1. ZrO2 + 6.25 at.% Er (cation basis), orthorhombic Pbca, antipolar, with 1.56% of O sites empty to balance the dopant charge, epitaxially strained to the (001) plane of the polar phase at 0% biaxial strain, in its own lowest-energy orientation, single Zr30Er2O63 SQS: r²SCAN (remark: not checked against measurements) shortest lattice parameter of the pseudocubic cell 5.068 Å, intermediate pseudocubic lattice constant 5.086 Å, longest pseudocubic axis 5.294 Å
2. amorphous In-Ga-Zn oxide (In:Ga:Zn = 3:2:1), O atom (neighbours Ga at 1.88 Å (which has 4 O), Ga at 1.95 Å (3 O), Zn at 2.01 Å (5 O), In at 2.32 Å (5 O); 2.52 Å from the defect) at an O vacancy (charge 0; the missing O was bonded to 2 In, 1 Ga and 1 Zn; nearest metals Zn at 1.5 Å, Ga at 1.7 Å, In at 2.2 Å, In at 2.7 Å and In at 3.2 Å): LAK ΔSCF on r2SCAN geometries (remark: not checked against measurements; a learned potential made the glass) ΔBE(O 1s) relative to the O mean in the defect-free film 0.13 eV